Simulation summary

Mg2Zn3O5 in R3m, -0.75% biaxial strain in the (11-20) plane | GGA-PBEsol | hole mass (harmonic mean over directions) 0.765 m_e | energy relative to the unstrained cell 1.010 meV/atom | mean in-plane stress, positive in tension -1.637 GPa
rhombohedral Ag5AuCl6 in R3, no. 146 | GGA-PBE | hole mass (harmonic mean over directions) 1.042 m_e